| Crystal | Space group | System | Theory | Remark | Result | experiment |
|---|---|---|---|---|---|---|
| W4Se3Te5 | Pm, #6 | +1.5% biaxial strain in the (001) plane, other dimensions held | r2SCAN+D3(BJ) | - | density of states within about 0.4 eV of the Fermi energy 0.228 states/eV per atom; strain energy Es 6.897 meV/atom; average in-plane stress (tensile positive) 2.988 GPa | - |
| delta-MoN | P63mc | - | rSCAN | - | density of states within about 0.4 eV of the Fermi energy 0.383 states/eV per atom | - |
| magnetite (ferrosoferric oxide) | Fd-3m, #227 | +2% uniaxial strain along [001], other dimensions held | DFT (PBEsol) | - | density of states within about 0.4 eV of the Fermi energy 0.499 states/eV per atom; spin polarization near the Fermi level -67.83 %; largest local spin magnetic moment μ_spin 3.507 Bohr magnetons; uniaxial stress (tension positive) 4.951 GPa | unstrained Fe3O4 (Fd-3m): ordered moment = 3.82 μB (single crystal, for Fe, 298 K, A (tetrahedral) site, 1.2% Ti, room temperature uncertain) |
| aluminum hafnium carbide Al4HfC4 | P-3m1, #164 | - | DFT (PBE) | - | density of states within about 0.4 eV of the Fermi energy 0.110 states/eV per atom | - |
| Ag-Cu-Sn compound AgCuSn2 | P-3m1, #164 | - | DFT (PBE) | - | density of states within about 0.4 eV of the Fermi energy 0.336 states/eV per atom | - |
| Ti-Co-Al compound Ti4CoAl7 | Imm2, #44 | -3% biaxial strain in the (001) plane | SCAN | - | density of states within about 0.4 eV of the Fermi energy 0.531 states/eV per atom | - |
| WZr3Ge3Si5 | P2, #3 | - | DFT (PBE) | - | density of states within about 0.4 eV of the Fermi energy 0.288 states/eV per atom | - |
| Te3MoO12 | Pmm2, #25 | on the lattice of W3MoO12 | DFT (PBEsol) | - | density of states within about 0.4 eV of the Fermi energy 0.165 states/eV per atom | - |
| indium sodium oxide In3Na5O4 | I4/mmm, #139 | - | DFT (r2SCAN) | - | density of states within about 0.4 eV of the Fermi energy 0.325 states/eV per atom | - |
| copper indium gallium sulfide CuIn4GaS8 | F-43m, #216 | -1% biaxial strain in the (111) plane | rev-vdW-DF2 | - | density of states within about 0.4 eV of the Fermi energy 0.077 states/eV per atom | - |
| Hf4Ti4CN7 | Amm2, #38 | at 5 GPa | DFT (PBEsol) | - | density of states within about 0.4 eV of the Fermi energy 0.324 states/eV per atom | - |
| HfZr3AlN3 | P-6m2 | - | DFT (r2SCAN) | - | density of states within about 0.4 eV of the Fermi energy 0.246 states/eV per atom | - |
| NiZnO2 | P-4m2 | - | DFT (PBEsol) | not the ground state | density of states within about 0.4 eV of the Fermi energy 0.742 states/eV per atom; largest local spin magnetic moment μ_spin 1.068 Bohr magnetons | - |
| titanium cobalt nickel germanide Ti2CoNiGe2 | Pmn21, #31 | +1.2% biaxial strain in the (001) plane | DFT (PBE) | - | density of states within about 0.4 eV of the Fermi energy 0.749 states/eV per atom; strain energy Es 2.854 meV/atom; average in-plane stress (tensile positive) 2.799 GPa | - |
| La2C3 | I-43d | +0.8% biaxial strain in the (001) plane | DFT (PBE) | - | density of states within about 0.4 eV of the Fermi energy 0.670 states/eV per atom; strain energy Es 1.206 meV/atom; average in-plane stress (tensile positive) 1.426 GPa | - |
| SnMoS2Se2 | P3m1, #156 | on the lattice of ZrSnS2Se2 | rev-vdW-DF2 | - | density of states within about 0.4 eV of the Fermi energy 0.617 states/eV per atom; spin polarization near the Fermi level 10.78 %; largest local spin magnetic moment μ_spin 0.800 Bohr magnetons | - |
| W-Mo-Zn compound WMoZn12 | R-3m, #166 | -1.5% biaxial strain in the (0001) plane | PW91 | doubtful | density of states within about 0.4 eV of the Fermi energy 0.371 states/eV per atom; spin polarization near the Fermi level -15.01 % | - |
| tungsten vanadium oxide WVO4 | Cmmm, #65 | spins alternating (010) planes | DFT (PBE) | - | density of states within about 0.4 eV of the Fermi energy 0.544 states/eV per atom; largest local spin magnetic moment μ_spin 1.567 Bohr magnetons; ΔE with respect to the FM-initialized state 33.26 meV per V atom | - |
| titanium iridium oxide TiIr3O8 | Cmmm, #65 | - | DFT (PBEsol) | - | density of states within about 0.4 eV of the Fermi energy 0.405 states/eV per atom | - |
| Pb2CGe | P3m1, #156 | at 4 GPa | DFT (PBE) | - | density of states within about 0.4 eV of the Fermi energy 0.356 states/eV per atom | - |
| niobium tantalum rhenium telluride NbTa2ReTe8 | P3m1, #156 | - | optB88-vdW | doubtful | density of states within about 0.4 eV of the Fermi energy 0.720 states/eV per atom | - |
| Sr4Bi3 | I-43d | +1.2% shear strain between [110] and [001] | PBE+D4 | doubtful | density of states within about 0.4 eV of the Fermi energy 0.549 states/eV per atom | - |
| TaMo3S6Se2 | Pm | - | DFT (PBEsol) | doubtful | density of states within about 0.4 eV of the Fermi energy 0.255 states/eV per atom | - |
| niobium titanium oxide NbTiO4 | Pc, #7 | - | DFT (PBEsol) | doubtful | density of states within about 0.4 eV of the Fermi energy 0.488 states/eV per atom; spin polarization near the Fermi level 46.33 % | - |